Calculated properties

amorphous InGaZnO4, Zn atom (neighbours O at 1.93, 1.99, 2.02 and 2.04 Å; H at 1.67 Å; nearest metal In at 2.95 Å; 1.67 Å from the defect) at interstitial H (charge 0; as H on metal; nearest metals Zn at 1.7 Å, In at 1.9 Å, Ga at 2.8 Å, Zn at 2.8 Å and In at 2.9 Å) by LAK on r2SCAN geometries (remark: a learned potential made the glass; the structure isn't a minimum in HSE06; this form is never the stable one in HSE06) -> site-projected s spin magnetisation (PAW sphere) -0.008 electrons, spin-up minus spin-down p occupancy of the atom's PAW sphere -0.012 electrons, d component of the site-projected spin magnetisation (PAW sphere) 0.101 electrons